Relaxed structures from a DFT study of an O vacancy near the interface of Si4O5N2 on Si(001)

They can include metastable forms and reference structures, such as a clean host or a free molecule. Learned potentials proposed many of the starting structures, and made any amorphous part.

A reaction's end (FH7N22O53Si154), relaxed in r2SCAN:
237
Lattice="11.5491 0 0 0 11.5491 0 -0.5436 -0.5228 28.8671" pbc="T T T"
O 10.951 7.464 0.188
O 0.42 11.386 0.31
O 3.325 11.361 0.316
Si 10.327 11.459 0.51
Si 2.215 3.635 0.628
Si 9.345 3.95 0.648
O 5.18 6.091 0.59
Si 4.602 7.604 0.628
Si 4.969 11.317 0.622
Si 5.248 3.369 0.868
Si 9.499 7.537 1.027
Si 2.302 7.643 1.007
Si 1.872 11.395 1.122
Si 9.579 1.842 1.807
O 5.606 8.144 1.792
Si 1.794 5.581 2.011
Si 9.559 9.648 1.994
Si 5.502 1.514 2.135
Si 5.493 5.324 2.054
Si 1.846 1.884 2.201
Si 9.378 5.614 2.28
Si 5.555 9.72 2.282
Si 1.832 9.464 2.378
Si 7.599 1.757 3.263
Si 11.369 1.886 3.404
Si 11.417 5.601 3.44
Si 7.62 9.697 3.409
Si 3.648 5.599 3.499
Si 7.389 5.67 3.452
Si 11.355 9.484 3.521
Si 3.697 1.76 3.615
Si 3.704 9.588 3.731
Si 7.499 3.681 4.732
Si 7.494 7.657 4.732
Si 11.371 -0.076 4.782
Si 7.585 -0.026 4.828
Si 11.361 7.528 4.823
Si 3.699 3.714 4.905
Si 11.382 3.725 4.853
Si 3.697 7.538 4.875
Si 3.641 -0.076 5.035
Si 9.408 7.544 6.144
Si 1.671 -0.111 6.246
Si 5.651 -0.112 6.215
Si 9.482 -0.099 6.191
Si 1.746 3.688 6.229
Si 5.64 3.679 6.209
Si 9.416 3.707 6.159
Si 1.736 7.543 6.19
Si 5.631 7.567 6.194
Si 5.64 5.626 7.549
Si 9.412 5.629 7.539
Si 1.701 9.477 7.533
Si 9.438 9.482 7.512
Si 1.716 1.778 7.602
Si 5.615 1.768 7.587
Si 9.449 1.793 7.568
Si 1.737 5.627 7.571
Si 5.603 9.489 7.551
Si 3.666 1.726 8.909
Si 7.525 1.738 8.935
Si 3.686 5.614 8.907
Si 7.523 5.609 8.945
Si 11.346 5.613 8.921
Si 3.635 9.476 8.867
Si 7.525 9.472 8.905
Si 11.349 9.467 8.901
Si 11.358 1.758 8.951
Si 3.663 3.646 10.236
Si 3.642 7.57 10.246
Si 7.505 -0.186 10.315
Si -0.189 3.67 10.285
Si 7.504 3.653 10.268
Si -0.189 7.562 10.268
Si 7.513 7.557 10.274
Si -0.19 11.361 10.306
Si 3.638 11.351 10.275
Si 1.759 3.608 11.617
Si 5.565 3.631 11.603
Si 9.42 3.597 11.604
Si 5.56 7.613 11.603
Si 9.444 7.564 11.621
Si 9.438 -0.203 11.673
Si 1.73 7.515 11.65
Si 1.745 11.324 11.681
Si 5.54 11.337 11.651
Si 5.49 5.63 12.819
Si 9.456 5.563 12.827
Si 1.736 5.527 12.944
Si 1.73 1.7 13.039
Si 5.522 1.705 12.993
Si 9.422 1.707 13.041
Si 1.773 9.406 13.085
Si 9.423 9.442 13.071
Si 5.584 9.469 13.107
Si 7.468 5.687 13.998
Si -0.232 5.351 14.223
Si 7.44 1.654 14.338
Si 3.662 5.597 14.303
Si -0.195 1.628 14.414
Si 3.643 1.736 14.433
Si -0.187 9.342 14.407
Si 3.683 9.389 14.531
Si 7.524 9.554 14.508
Si 7.295 3.775 15.253
Si -0.174 7.261 15.514
Si 7.448 7.446 15.54
Si 3.573 3.724 15.742
Si 3.696 -0.175 15.827
Si -0.288 3.515 15.811
Si -0.205 11.247 15.804
Si 3.684 7.39 15.871
Si 7.57 -0.063 16.021
Si 9.031 3.704 16.717
Si 9.391 6.886 16.668
Si 5.595 4.345 16.774
Si 5.726 6.692 16.937
Si 1.633 6.778 16.925
Si 1.714 0.07 17.059
H 1.699 1.568 17.087
Si 1.662 4.265 17.073
Si 5.543 -0.115 17.32
Si 9.616 -0.085 17.421
N 9.238 5.259 17.396
O 8.257 2.597 17.732
O 1.343 7.739 18.234
O 5.331 10.037 18.219
O 6.031 3.858 18.317
N 9.6 7.498 18.262
O 9.293 10.126 18.279
N 5.612 1.252 18.458
O 6.221 6.81 18.504
O 10.191 0.96 18.581
Si 6.872 2.498 18.602
O 1.919 3.578 18.553
Si 9.633 5.916 18.912
Si 9.203 8.816 19.201
Si 1.808 -0.183 19.408
O 11.083 5.419 19.456
O 3.421 8.562 19.552
Si 4.406 9.856 19.568
N 3.525 -0.2 19.663
Si 1.817 8.255 19.685
Si 4.504 1.229 19.827
Si 7.071 6.957 19.88
N 7.662 8.592 19.91
N 1.007 1.345 19.981
Si 1.863 2.915 20.042
Si 10.839 1.124 20.085
O 7.405 2.272 20.105
N 8.461 5.862 20.143
N 1.169 9.843 20.083
O 10.25 8.783 20.438
N 3.437 2.434 20.593
O 1.387 6.981 20.675
O 7.537 -0.349 20.759
Si 0.421 5.625 20.809
O 5.378 9.661 20.846
O 10.587 -0.239 20.92
O 10.153 2.312 20.954
O 1.25 4.184 20.96
H 6.104 6.733 20.954
Si 6.994 9.693 21.018
Si -0.263 9.854 21.058
Si 7.057 1.138 21.234
N 5.375 1.13 21.36
Si 9.032 5.595 21.749
N 10.767 5.862 22.05
Si 3.911 1.607 22.12
H 2.995 0.478 22.254
Si 9.293 2.573 22.32
O 8.718 4.084 22.254
H -0.039 9.399 22.416
O 8.001 1.588 22.474
O 7.394 9.235 22.534
O 8.106 6.635 22.587
F 0.826 -0.074 22.993
Si 7.278 7.817 23.308
O 5.685 7.465 23.366
O 10.239 2.333 23.613
O 4.028 2.179 23.651
Si 11.014 6.187 23.734
H 1.288 4.709 23.812
O 10.905 7.773 24.127
N 0.911 5.484 24.341
O 3.288 8.178 24.292
H 7.151 4.44 24.395
Si 1.142 -0.269 24.539
O 9.694 5.59 24.479
O 2.688 0.11 24.702
Si 4.754 7.582 24.682
N 7.883 7.822 24.914
Si 3.752 1.279 25.011
N 0.929 9.656 25.028
Si 10.47 1.82 25.129
O 0.187 0.814 25.249
N 7.178 5.033 25.213
Si 8.451 6.17 25.341
Si 10.969 8.884 25.314
O 4.662 6.11 25.394
O 9.844 10.046 25.359
O 5.102 0.543 25.482
Si 2.245 8.646 25.462
O 9.181 1.025 25.689
N 5.416 8.704 25.807
Si 1.399 5.689 25.99
Si 7.096 8.91 26.027
N 7.316 10.628 26.037
O 10.742 3.095 26.061
O 1.794 7.246 26.135
O 3.117 2.199 26.162
Si 5.804 5.245 26.2
Si 8.941 -0.47 26.251
O 2.571 4.697 26.508
O 2.998 9.495 26.601
Si 6.028 0.028 26.72
O 10.919 8.122 26.743
N 5.186 3.785 26.86
N 8.943 6.288 26.961
Si 3.481 3.482 27.092
N 0.067 5.446 27.056
Si 4.479 9.192 27.149
O 6.593 1.366 27.445
Si -0.385 3.83 27.427
O 6.352 6.148 27.442
Si 10.519 6.706 27.448
O 7.492 8.482 27.552
O 9.277 11.007 27.836
N 5.129 10.62 27.878
Si 6.165 2.852 27.989
Si 7.686 6.906 27.964
O 0.798 2.968 28.112
O 4.36 7.969 28.188
O 7.545 3.552 28.468
H 1.264 7.38 28.512
O 10.039 3.835 28.561
N 3.243 3.094 28.776

A reaction's end (FH7N22O53Si154), relaxed in HSE06:
237
Lattice="11.5491 0 0 0 11.5491 0 -0.5436 -0.5228 28.8671" pbc="T T T"
O 10.921 7.309 0.143
O 3.281 11.31 0.328
O 0.379 11.352 0.316
Si 10.288 11.415 0.524
Si 9.299 3.83 0.551
O 5.123 6.04 0.587
Si 4.552 7.552 0.648
Si 4.924 11.255 0.614
Si 2.193 3.573 0.664
Si 5.171 3.297 0.819
Si 9.48 7.452 0.988
Si 2.262 7.587 1.046
Si 1.83 11.352 1.131
Si 9.565 1.792 1.822
O 5.579 8.095 1.789
Si 5.458 5.252 2.026
Si 1.797 5.525 2.049
Si 9.553 9.574 1.976
Si 5.472 1.466 2.122
Si 1.839 1.832 2.236
Si 9.383 5.514 2.208
Si 5.533 9.671 2.274
Si 1.807 9.428 2.395
Si 7.576 1.723 3.257
Si 11.356 1.861 3.42
Si 7.39 5.605 3.403
Si 11.397 5.555 3.434
Si 7.61 9.652 3.392
Si 3.654 5.565 3.518
Si 11.332 9.454 3.533
Si 3.698 1.723 3.634
Si 3.692 9.563 3.736
Si 7.494 3.652 4.728
Si 7.497 7.606 4.703
Si 7.582 -0.063 4.817
Si 11.352 7.493 4.822
Si 11.363 11.451 4.792
Si 3.703 3.685 4.919
Si 11.376 3.703 4.868
Si 3.7 7.516 4.882
Si 3.646 11.444 5.052
Si 9.403 7.531 6.142
Si 9.475 -0.103 6.196
Si 1.749 3.684 6.24
Si 5.647 3.673 6.219
Si 9.409 3.7 6.164
Si 1.736 7.532 6.193
Si 5.644 7.556 6.19
Si 5.661 11.428 6.224
Si 1.672 -0.114 6.257
Si 9.417 5.628 7.545
Si 1.711 9.475 7.539
Si 9.444 9.48 7.512
Si 1.728 1.782 7.616
Si 5.63 1.768 7.598
Si 9.454 1.795 7.575
Si 1.749 5.627 7.585
Si 5.651 5.627 7.558
Si 5.622 9.484 7.556
Si 3.684 1.756 8.927
Si 7.539 1.76 8.95
Si 3.702 5.634 8.924
Si 11.355 5.632 8.929
Si 3.653 9.498 8.874
Si 7.542 9.493 8.916
Si 11.359 9.488 8.906
Si 11.367 1.782 8.96
Si 7.535 5.63 8.957
Si -0.17 -0.158 10.315
Si 3.664 -0.166 10.289
Si 7.529 -0.156 10.328
Si -0.17 3.697 10.299
Si 3.692 3.679 10.271
Si 7.526 3.681 10.284
Si -0.17 7.589 10.274
Si 3.665 7.6 10.259
Si 7.537 7.585 10.285
Si 9.443 3.645 11.625
Si 1.775 3.662 11.642
Si 5.606 3.684 11.642
Si 9.469 7.611 11.633
Si 5.589 7.663 11.614
Si 1.768 -0.167 11.693
Si 5.569 -0.158 11.669
Si 9.463 -0.15 11.689
Si 1.75 7.566 11.658
Si 9.489 5.618 12.844
Si 5.55 5.699 12.853
Si 5.567 1.756 13.033
Si 1.762 5.594 12.965
Si 1.752 1.76 13.068
Si 9.453 1.763 13.067
Si 1.806 9.467 13.087
Si 5.624 9.526 13.116
Si 9.456 9.499 13.08
Si 7.529 5.782 14.05
Si -0.207 5.447 14.251
Si 3.704 5.674 14.307
Si 7.49 1.714 14.393
Si -0.15 9.432 14.411
Si -0.174 1.718 14.456
Si 3.674 1.815 14.454
Si 3.72 9.461 14.528
Si 7.565 9.625 14.522
Si 7.334 3.856 15.28
Si -0.118 7.37 15.532
Si 7.554 7.552 15.604
Si -0.176 -0.225 15.83
Si 3.732 -0.105 15.829
Si -0.255 3.631 15.84
Si 3.615 3.82 15.756
Si 3.754 7.47 15.863
Si 7.638 -0.025 16.075
Si 9.068 3.861 16.744
Si 5.636 4.446 16.798
Si 9.509 7.091 16.806
Si 1.701 6.919 16.924
Si 5.798 6.801 16.951
Si 1.752 0.146 17.06
H 1.742 1.646 17.085
Si 1.708 4.391 17.081
Si 5.586 -0.053 17.312
N 9.27 5.432 17.408
Si 9.702 -0.066 17.523
O 8.316 2.749 17.771
O 1.404 7.977 18.16
O 5.371 10.098 18.202
O 6.052 3.935 18.336
N 5.663 1.331 18.426
O 6.293 6.998 18.508
N 9.815 7.602 18.459
O 9.526 10.18 18.467
O 10.237 1.053 18.626
Si 6.915 2.585 18.6
O 1.973 3.693 18.551
Si 9.681 5.97 18.954
Si 1.858 -0.092 19.406
O 11.07 5.319 19.464
Si 9.457 8.918 19.478
Si 4.446 9.918 19.549
N 3.581 -0.124 19.611
O 3.443 8.639 19.573
Si 1.83 8.35 19.674
Si 4.553 1.301 19.784
Si 7.147 7.077 19.886
N 1.065 1.453 19.97
Si 1.926 3.006 20.023
N 7.849 8.659 20.037
Si 10.895 1.265 20.114
O 7.413 2.301 20.103
N 8.458 5.909 20.122
N 1.246 9.965 20.165
O 1.389 6.954 20.476
N 3.494 2.503 20.555
O 7.579 -0.308 20.827
Si 0.431 5.635 20.774
O 10.427 9.044 20.82
O 5.444 9.691 20.798
O 10.157 2.45 20.944
H 6.145 6.87 20.935
O 1.31 4.238 20.977
O 10.712 -0.027 21.063
Si 7.043 9.736 21.074
Si 7.051 1.176 21.233
N 5.374 1.146 21.336
Si 0.001 10.158 21.37
Si 9.002 5.633 21.718
N 10.743 5.86 22.008
H 2.912 0.498 22.064
Si 3.883 1.597 22.055
O 8.617 4.144 22.202
Si 9.237 2.662 22.279
O 7.974 1.653 22.468
F 1.087 8.3 22.473
O 8.099 6.68 22.565
O 7.317 9.26 22.612
Si 7.221 7.804 23.312
O 5.637 7.414 23.356
H 0.97 8.617 23.374
O 3.933 2.037 23.624
O 10.119 2.468 23.607
H 1.402 4.974 23.641
Si 10.913 6.131 23.704
Si 0.952 10.919 23.927
O 10.637 7.7 24.105
O 2.443 -0.039 24.328
N 0.824 5.469 24.304
O 3.24 8.059 24.308
H 7.093 4.333 24.383
O 9.616 5.477 24.448
O -0.033 0.498 24.542
Si 4.717 7.497 24.681
N 0.863 9.389 24.842
Si 3.54 1.036 24.886
Si 10.464 1.652 24.946
N 7.795 7.739 24.925
N 7.11 4.94 25.188
Si 8.376 6.083 25.307
Si 10.868 8.741 25.32
O 4.862 0.244 25.397
O 4.615 6.023 25.377
Si 2.191 8.487 25.479
O 9.79 9.919 25.477
O 9.199 0.917 25.643
N 5.342 8.624 25.82
Si 1.337 5.551 25.947
O 11.043 2.731 25.99
Si 7.023 8.83 26.037
N 7.247 10.553 26.026
O 3.025 1.963 26.11
Si 5.738 5.143 26.18
O 1.819 7.079 26.191
Si 8.874 11.014 26.274
O 2.467 4.477 26.377
Si 5.885 -0.087 26.631
O 2.896 9.414 26.583
O 10.946 7.941 26.717
N 5.086 3.679 26.798
N 8.885 6.206 26.922
Si 3.39 3.293 27
N -0.013 5.258 26.976
Si 4.384 9.117 27.147
O 6.432 1.292 27.279
Si -0.407 3.614 27.333
O 6.307 6.031 27.428
Si 10.474 6.536 27.409
O 7.424 8.39 27.552
Si 6.053 2.743 27.926
Si 7.636 6.812 27.937
N 5.045 10.541 27.859
O 9.189 10.997 27.866
O 0.692 2.869 28.235
O 4.271 7.909 28.196
O 9.851 3.595 28.269
O 7.412 3.403 28.492
H 1.211 7.283 28.548
N 3.172 2.995 28.715

A reaction's end (FH7N22O53Si154), relaxed in HSE06:
237
Lattice="11.5491 0 0 0 11.5491 0 -0.5436 -0.5228 28.8671" pbc="T T T"
O 10.958 7.415 0.21
O 0.415 11.391 0.345
O 3.327 11.36 0.344
Si 10.326 11.461 0.54
Si 2.213 3.634 0.643
O 5.188 6.092 0.621
Si 4.968 11.311 0.636
Si 9.345 3.933 0.658
Si 4.609 7.602 0.664
Si 5.23 3.368 0.879
Si 9.505 7.523 1.031
Si 2.307 7.634 1.033
Si 1.872 11.395 1.142
Si 9.583 1.839 1.836
O 5.594 8.137 1.843
Si 1.8 5.575 2.035
Si 9.565 9.637 2.003
Si 5.498 1.512 2.147
Si 5.489 5.317 2.075
Si 1.851 1.884 2.219
Si 9.38 5.603 2.288
Si 5.551 9.72 2.305
Si 1.833 9.462 2.393
Si 7.597 1.754 3.275
Si 11.374 1.887 3.421
Si 7.625 9.692 3.416
Si 3.648 5.598 3.519
Si 11.418 5.598 3.452
Si 7.392 5.659 3.464
Si 11.356 9.481 3.534
Si 3.7 1.759 3.631
Si 3.701 9.592 3.749
Si 7.498 3.675 4.744
Si 7.496 7.653 4.735
Si 11.372 -0.077 4.789
Si 7.585 -0.031 4.834
Si 11.361 7.525 4.831
Si 3.701 3.712 4.919
Si 11.383 3.726 4.866
Si 3.697 7.54 4.886
Si 3.639 -0.073 5.05
Si 9.408 7.542 6.147
Si 9.482 -0.099 6.195
Si 1.747 3.688 6.238
Si 5.642 3.677 6.22
Si 9.415 3.705 6.166
Si 1.735 7.543 6.197
Si 5.633 7.567 6.198
Si 5.653 11.435 6.22
Si 1.667 -0.111 6.255
Si 9.412 5.629 7.54
Si 1.7 9.477 7.536
Si 9.438 9.482 7.512
Si 1.713 1.778 7.607
Si 5.615 1.765 7.591
Si 9.449 1.792 7.57
Si 1.736 5.629 7.576
Si 5.639 5.627 7.552
Si 5.604 9.488 7.553
Si 3.664 1.725 8.908
Si 7.526 1.736 8.934
Si 3.686 5.616 8.907
Si 7.523 5.612 8.944
Si 11.344 5.615 8.921
Si 3.635 9.477 8.865
Si 7.526 9.473 8.903
Si 11.347 9.468 8.9
Si 11.355 1.759 8.953
Si 3.66 3.647 10.23
Si 3.639 7.573 10.244
Si -0.192 -0.187 10.304
Si 7.505 -0.186 10.311
Si -0.191 3.672 10.281
Si 7.504 3.654 10.258
Si -0.191 7.565 10.264
Si 7.513 7.56 10.27
Si 3.636 11.351 10.273
Si 5.54 -0.211 11.643
Si 1.756 3.611 11.61
Si 5.566 3.632 11.588
Si 9.417 3.601 11.594
Si 1.727 7.518 11.645
Si 5.559 7.618 11.595
Si 9.443 7.569 11.616
Si 9.436 -0.201 11.669
Si 1.742 11.326 11.676
Si 5.492 5.63 12.8
Si 9.455 5.566 12.815
Si 1.734 5.531 12.934
Si 1.726 1.704 13.03
Si 5.522 1.71 12.976
Si 9.418 1.713 13.029
Si 1.769 9.409 13.077
Si 9.418 9.447 13.065
Si 5.584 9.472 13.097
Si 7.466 5.691 13.98
Si -0.235 5.356 14.209
Si 7.436 1.663 14.322
Si 3.668 5.596 14.28
Si -0.202 1.638 14.4
Si 3.645 1.741 14.411
Si -0.191 9.345 14.397
Si 3.682 9.39 14.516
Si 7.52 9.56 14.501
Si 7.297 3.783 15.239
Si -0.178 7.263 15.502
Si 7.447 7.444 15.522
Si 3.576 3.728 15.716
Si 3.697 -0.167 15.801
Si -0.293 3.525 15.796
Si 3.696 7.385 15.841
Si -0.217 11.257 15.787
Si 7.556 -0.048 16.005
Si 9.026 3.713 16.71
Si 9.385 6.881 16.656
Si 5.594 4.349 16.753
Si 5.73 6.691 16.924
Si 1.646 6.769 16.882
Si 1.712 0.12 17.008
H 1.694 1.618 17.005
Si 1.667 4.27 17.041
Si 5.53 -0.098 17.309
Si 9.598 -0.075 17.401
N 9.238 5.264 17.396
O 8.251 2.6 17.718
N 9.571 7.509 18.247
O 1.379 7.727 18.194
O 5.319 10.06 18.21
O 9.241 10.133 18.238
O 6.025 3.859 18.293
N 5.597 1.267 18.442
O 1.93 3.605 18.53
O 6.223 6.813 18.488
O 10.181 0.938 18.588
Si 6.862 2.502 18.584
Si 9.617 5.933 18.91
Si 9.154 8.831 19.168
Si 1.81 -0.14 19.343
O 11.065 5.451 19.46
O 3.421 8.586 19.544
N 3.514 -0.176 19.64
Si 1.825 8.263 19.639
Si 4.398 9.884 19.558
Si 4.494 1.25 19.815
N 1.007 1.379 19.942
Si 7.058 6.963 19.874
N 7.636 8.603 19.906
Si 1.866 2.951 20.019
N 1.16 9.867 19.977
Si 10.845 1.152 20.073
O 7.387 2.266 20.087
N 8.454 5.884 20.145
O 10.218 8.843 20.391
N 3.43 2.454 20.581
O 1.373 7.014 20.644
O 7.526 -0.345 20.781
Si 0.412 5.657 20.804
O 5.361 9.689 20.838
O 1.247 4.217 20.933
H 6.082 6.735 20.941
Si -0.252 9.885 20.928
O 10.651 -0.199 20.954
O 10.143 2.315 20.951
Si 6.973 9.699 21.026
Si 7.036 1.147 21.227
N 5.353 1.138 21.345
Si 9.031 5.614 21.753
Si 3.891 1.617 22.111
N 10.765 5.893 22.055
H 2.934 0.513 22.23
O 8.726 4.095 22.23
Si 9.279 2.582 22.316
F 0.072 9.375 22.373
O 7.976 1.614 22.459
O 7.363 9.226 22.534
O 8.085 6.641 22.578
H 0.888 -0.163 23.04
Si 7.257 7.811 23.315
O 5.667 7.46 23.38
O 4.028 2.155 23.646
O 10.211 2.324 23.61
H 1.26 4.68 23.823
Si 11.002 6.179 23.756
O 10.886 7.728 24.235
N 0.896 5.462 24.348
O 3.29 8.171 24.326
H 7.157 4.417 24.427
O 9.662 5.562 24.449
Si 1.145 -0.305 24.469
O 2.694 0.088 24.698
Si 4.754 7.577 24.708
N 7.868 7.813 24.915
Si 3.752 1.252 25.009
Si 10.479 1.794 25.117
N 0.937 9.642 25.081
O 0.191 0.793 25.186
N 7.178 5.029 25.228
Si 8.45 6.168 25.338
O 4.672 6.107 25.421
Si 10.99 8.871 25.381
O 9.842 10.01 25.427
O 5.106 0.522 25.484
Si 2.245 8.629 25.497
O 9.2 1.002 25.699
N 5.421 8.697 25.83
Si 1.394 5.666 25.992
Si 7.1 8.905 26.038
O 10.773 3.062 26.054
O 1.799 7.215 26.147
N 7.32 10.623 26.06
O 3.141 2.182 26.164
Si 5.811 5.241 26.221
Si 8.946 11.069 26.285
O 2.563 4.666 26.497
O 3.005 9.455 26.645
Si 6.022 0.018 26.73
O 10.956 8.121 26.82
N 5.186 3.785 26.88
N 8.962 6.297 26.951
Si 3.482 3.468 27.093
N 0.064 5.421 27.061
Si 4.491 9.177 27.178
Si -0.391 3.804 27.425
O 6.572 1.361 27.454
O 6.374 6.134 27.46
Si 10.535 6.691 27.467
O 7.504 8.473 27.556
N 5.129 10.614 27.896
O 9.265 11.026 27.875
Si 6.15 2.842 28.006
Si 7.706 6.901 27.96
O 0.781 2.959 28.146
O 4.392 7.97 28.236
O 7.522 3.526 28.515
O 10.009 3.801 28.532
H 1.268 7.351 28.536
N 3.234 3.094 28.78
